When cubic BaSrHf2O6 (Fm-3m, #225) is calculated with GGA-PBE, the energy measured from that of the P4/mmm ordering with an unlike-pair fraction of 33% is 3.065 meV/atom.